Simulation summary

Calculations on the ($\mathrm{C_{O}}$–$\mathrm{H_{i}}$) defect complex in monoclinic hafnia in P2$_{1}$/c (at the O site with 3 Hf neighbors (average distance 2.08 Å), spin moment 0 μB in the +1 charge state and 1 μB in the 0 charge state) with DD-r2SCAN (remark: it has rearranged away from the named sites; a lower electronic state was found; one charge is never the lowest (negative U); other motions may carry the capture; the carrier changes its orbital on the way; one vibration describes it poorly; the host also self-traps holes; from an extrapolated curve; such barriers missed their lab check, and real ones can be far lower) yield a Marcus hole-capture barrier, q = 0 of 0.01 eV.

Calculations on Ag on Si's site in 4H-SiC in P63mc (on the hexagonal site of Si, net spin 2 μB at charge -1 and 1 μB at charge -2) with DD-r2SCAN (remark: the spin is unsure; such barriers missed their lab check, and real ones can be far lower) yield a Marcus barrier for electron capture in charge state -1 of 0.98 eV.

Calculations on the $\mathrm{Mn_{i}}$ defect in diamond cubic silicon in Fd$\bar{3}$m (spin state with total moment 5 μB for defect charge +2 and 4 μB for defect charge +1) with DD-r2SCAN (remark: such barriers missed their lab check, and real ones can be far lower) yield a Marcus barrier for electron capture in charge state +2 of 1.95 eV, a height of the crossing point above the initial-state minimum in the configuration coordinate diagram, hole capture at q = +1 of 0.16 eV and a Marcus hole-capture barrier, q = +1 of 0.17 eV.

Calculations on the $\mathrm{Cr_{Si}}$ defect in β-silicon nitride (spin state with total moment 2 μB for defect charge 0 and 3 μB for defect charge -1) with HSE06 hybrid DFT (remark: such barriers missed their lab check, and real ones can be far lower) yield a Marcus barrier for electron capture in charge state 0 of 1.58 eV and a Marcus hole-capture barrier, q = -1 of 0.81 eV.

Calculations on the $\mathrm{Co_{Hf}}$ defect in ordered Hf$_{0.5}$Zr$_{0.5}$O$_{2}$ in Pc (net spin moment: 4 μB for charge +1, 5 μB for charge 0, metastable defect configuration for charge +1) with HISS (remark: the same atoms are lower as another defect; may be a broken-symmetry spin state; the carrier changes its orbital on the way; the host also self-traps holes; such barriers missed their lab check, and real ones can be far lower) yield a Marcus hole-capture barrier, q = 0 of 0.03 eV.